transition-state theory on rev-vdW-DF2//r²SCAN+rVV10 gives the reaction O-H* + Hf(NMe2)4 → O-Hf(NMe2)3* + HNMe2 (Hf(NMe2)4 = tetrakis(dimethylamido)hafnium) at a full inhibitor layer of butanethiol (bound by BuSH + OH* → C4H9S* + H2O; 5.8 per nm²), less one molecule per cell, on hydroxylated (0001) face of hexagonal La2O3 at an areal OH density of 10.0 nm⁻² (A = 1.20 nm², P = 10 Pa) (remark: not checked against measurements; from a constrained structure, not a true saddle; the slab has a lower form; the surface has many forms, and lower ones may exist; with estimated vibrations) a log10 of the rate constant of the reaction from the adsorbed state in s⁻¹ (250 °C) of -44.1.

transition-state theory on optB88-vdW//r²SCAN+rVV10 predicts that the reaction N-H* + Hf(OtBu)4 → N-Hf(OtBu)3* + tBuOH (Hf(OtBu)4 = tetrakis(tert-butoxo)hafnium) on amorphous Si2N2O with 1.7 NH2, 3.4 OH and 3.4 NH per nm² (1.18 nm² cell, gas at 10 Pa) (remark: r2SCAN+rVV10 missed its lab check on sticking probabilities; a lower, reacted state exists; crowded by its periodic images; its edge-sharing tetrahedra may be unusually reactive; one patch of a glass that a learned potential made; the slab has a lower form; with estimated vibrations) has a log10 of the rate constant of the reaction from the adsorbed state in s⁻¹ (250 °C) of 7.1.

transition-state theory on HSE06-D3(BJ)//r²SCAN+rVV10 gives the reaction Ru(dmbd)(CO)2* + H2 → RuH(CO)2(dmbd·H)* on amorphous MoO3 with 4.1 OH per nm² (a model of molybdenum's native oxide), carrying the product of Ru(dmbd)(CO)3 → Ru(dmbd)(CO)2* + CO (A = 1.46 nm², P = 10 Pa) (remark: not checked against measurements; from a constrained structure, not a true saddle; its electronic state is in doubt; one patch of a glass that a learned potential made; the precursor's own reaction is doubtful; with estimated vibrations) a log10 of the rate constant of the reaction from the adsorbed state in s⁻¹ (250 °C) of 6.3.

transition-state theory on optB88-vdW//r²SCAN+rVV10 predicts that the reaction [C4H9S]* + HfCp2Me2 → Me* + [C4H9S]Hf(C5H5)2Me (HfCp2Me2 = bis(cyclopentadienyl)dimethylhafnium) at a full inhibitor layer of butanethiol (bound by BuSH → C4H9S* + ½ H2; 5.7 per nm²) on pristine Ru(0001) (A = 1.57 nm², P = 10 Pa) (remark: not checked against measurements; an inhibitor lifts off the surface, over an unknown barrier; from a constrained structure, not a true saddle; with estimated vibrations) has a log10 of the rate constant of the reaction from the adsorbed state in s⁻¹ (250 °C) of -53.4.

transition-state theory on ωB97M-V//r²SCAN+rVV10 predicts that the reaction [C6H7N]* + HfCl4 → [C6H7N]·HfCl4 at a full inhibitor layer of aniline (bound by aniline → aniline*; 3.3 per nm²), less one molecule per cell, on amorphous HfO2 slab terminated by 6.7 F per nm² (A = 1.19 nm², P = 10 Pa) (remark: not checked against measurements; one patch of a glass that a learned potential made; the slab has a lower form; with estimated vibrations) has a log10 of the rate constant of the reaction from the adsorbed state in s⁻¹ (250 °C) of -0.2.

transition-state theory on optB88-vdW//r²SCAN+rVV10 predicts that the reaction SiH3(NiPr2) → SiH3* + NiPr2* (SiH3(NiPr2) = (diisopropylamino)silane) at a full inhibitor layer of aniline (bound by aniline → C6H6N* + ½ H2; 2.7 per nm²) on pristine W(110) (A = 1.48 nm², P = 10 Pa) (remark: not checked against measurements; from a constrained structure, not a true saddle; the inhibitors move aside, over an unknown barrier; with estimated vibrations) has a log10 of the rate constant of the reaction from the adsorbed state in s⁻¹ (250 °C) of -18.4.

transition-state theory on HSE06-D3(BJ)//r²SCAN+rVV10 predicts that the reaction O-[C3H9Si]* + Mo(MeCp)(CO)2(NO) → O-Mo(CO)2(NO)* + [C3H9Si]MeCp (Mo(MeCp)(CO)2(NO) = dicarbonyl(methylcyclopentadienyl)(nitrosyl)molybdenum) at a full inhibitor layer of (dimethylamino)trimethylsilane (bound by SiMe3(NMe2) + H* → SiC3H9* + C2H7N; 2.8 per nm²), less one molecule per cell, on a-SiO2 with an OH site density of 4.1 sites/nm² (A = 1.45 nm², P = 10 Pa) (remark: not checked against measurements; a higher saddle may lie on the way; an unconfirmed saddle; one patch of a glass that a learned potential made; the slab has a lower form; with estimated vibrations) has a log10 of the rate constant of the reaction from the adsorbed state in s⁻¹ (250 °C) of -24.4.

transition-state theory on rev-vdW-DF2//r²SCAN+rVV10 predicts that the reaction Hf(OiPr)4 → Hf(OiPr)3* + OiPr* (Hf(OiPr)4 = tetraisopropoxohafnium) on pristine Co(0001) (A = 1.47 nm², P = 10 Pa) (remark: this method missed its lab check on sticking probabilities) has a log10 of the rate constant of the reaction from the adsorbed state in s⁻¹ (250 °C) of 8.7.

transition-state theory on optB88-vdW//r²SCAN+rVV10 predicts that the reaction Ta(NMe2)5 → Ta(NMe2)4* + NMe2* (Ta(NMe2)5 = pentakis(dimethylamido)tantalum) at a full inhibitor layer of acetic acid (bound by AcOH → C2H3O2* + ½ H2; 5.2 per nm²) on bare cubic TaN(100), distorted (1.54 nm² cell, gas at 10 Pa) (remark: not checked against measurements; from a constrained structure, not a true saddle; its electronic state is in doubt; the ideal slab's distortion is peculiar to this cell; with estimated vibrations) has a log10 of the rate constant of the reaction from the adsorbed state in s⁻¹ (250 °C) of -30.0.

transition-state theory on optB88-vdW//r²SCAN+rVV10 gives the reaction Hf(NMe2)4 → C8H23HfN4* + H* (by C-H scission; Hf(NMe2)4 = tetrakis(dimethylamido)hafnium) at a full inhibitor layer of isopropanol (bound by iPrOH → C3H7O* + ½ H2; 3.4 per nm²) on bare Cu(111) (1.48 nm² cell, gas at 10 Pa) (remark: not checked against measurements; with estimated vibrations) a log10 of the rate constant of the reaction from the adsorbed state in s⁻¹ (250 °C) of -2.5.

transition-state theory on rev-vdW-DF2//r²SCAN+rVV10 predicts that the reaction NiCp2 → Ni(C5H5)* + C5H5* (NiCp2 = bis(cyclopentadienyl)nickel) at a full inhibitor layer of butanethiol (bound by BuSH → C4H9S* + ½ H2; 5.6 per nm²), less one molecule per cell, on bare TiN(100) slab (A = 1.78 nm², P = 10 Pa) (remark: not checked against measurements; from a constrained structure, not a true saddle; the inhibitors move aside, over an unknown barrier; the reference layer relaxed to a lower form; with estimated vibrations) has a log10 of the rate constant of the reaction from the adsorbed state in s⁻¹ (250 °C) of -28.9.

transition-state theory on rev-vdW-DF2//r²SCAN+rVV10 predicts that the reaction O-H* + MoCl5 → O-MoCl4* + HCl at a full inhibitor layer of octylphosphonic acid (bound by OctPO3H2 → OctPO3H2*; 4.5 per nm²) on a-Al2O3 with an OH site density of 7.2 sites/nm² (A = 1.11 nm², P = 10 Pa) (remark: not checked against measurements; from a constrained structure, not a true saddle; one patch of a glass that a learned potential made; the reference layer relaxed to a lower form; the slab has a lower form; with estimated vibrations) has a log10 of the rate constant of the reaction from the adsorbed state in s⁻¹ (400 °C) of -28.2.

transition-state theory on rev-vdW-DF2//r²SCAN+rVV10 gives the reaction MoCl5 → MoCl5* (in which the surface's Si-Si bond parts) on Si(100)-(2×1), with one NH2 and one H on each dimer, and every NH2 on the same side of the row (1.18 nm² cell, gas at 10 Pa) (remark: this method missed its lab check on sticking probabilities; includes a rearrangement of the surface; the adsorbed molecule has a nearly broken bond; with estimated vibrations) a log10 of the rate constant of the reaction from the adsorbed state in s⁻¹ (250 °C) of -1.2.

transition-state theory on optB88-vdW//r²SCAN+rVV10 predicts that the reaction MoO2Cl2 → MoO2Cl2* (between the inhibitors) at a full inhibitor layer of CF3C2H4SH (bound by CF3C2H4SH → C3H4SF3* + ½ H2; 5.9 per nm²) on pristine Mo(110) (A = 1.54 nm², P = 10 Pa) (remark: not checked against measurements; from a constrained structure, not a true saddle; its electronic state is in doubt; the inhibitors move aside, over an unknown barrier; the top may be a constrained point on the way into the layer; with estimated vibrations) has a log10 of the rate constant of the reaction from the adsorbed state in s⁻¹ (400 °C) of -13.1.

transition-state theory on optB88-vdW//r²SCAN+rVV10 gives the reaction [C4H9S]* + MoCl5 → Cl* + [C4H9S]MoCl4 at a full inhibitor layer of butanethiol (bound by BuSH → C4H9S* + ½ H2; 7.0 per nm²), less one molecule per cell, on pristine Rh(111) (A = 0.99 nm², P = 10 Pa) (remark: not checked against measurements; a higher saddle may lie on the way; a lower path may exist; each molecule is taken to wait as the bound ion; from a constrained structure, not a true saddle; its electronic state is in doubt; r2SCAN+rVV10's magnetism here may be an artefact; the adsorbed precursor is ionized, so this holds only at about one per cell; the reference layer relaxed to a lower form; the true top may be higher; with estimated vibrations) a log10 of the rate constant of the reaction from the adsorbed state in s⁻¹ (400 °C) of -17.8.

transition-state theory on optB88-vdW//r²SCAN+rVV10 gives the reaction O-[C3H9Si]* + Ru(EtCp)2 → O-Ru(EtCp)* + [C3H9Si]EtCp (Ru(EtCp)2 = bis(ethylcyclopentadienyl)ruthenium) at a full inhibitor layer of (dimethylamino)trimethylsilane (bound by SiMe3(NMe2) + H* → SiC3H9* + C2H7N; 2.8 per nm²) on wurtzite-phase ZnO(0001) hydroxylated to a coverage of 5.6 bridge-bonded OH per nm² (A = 1.44 nm², P = 10 Pa) (remark: not checked against measurements; from a constrained structure, not a true saddle; the polar slab has an unscreened field; with estimated vibrations) a log10 of the rate constant of the reaction from the adsorbed state in s⁻¹ (250 °C) of -42.5.

transition-state theory on rev-vdW-DF2//r²SCAN+rVV10 gives the reaction Mo(cht)(CO)2* + H2 → Mo(cht)(CO)(H2)* + CO on β-Si3N4(0001) with 6.0 OH and 6.0 NH per nm², carrying the product of Mo(cht)(CO)3 → Mo(cht)(CO)2* + CO (A = 1.50 nm², P = 10 Pa) (remark: not checked against measurements; a lower path may exist; the precursor's own reaction is doubtful; the slab has a lower form) a log10 of the rate constant of the reaction from the adsorbed state in s⁻¹ (250 °C) of -5.1.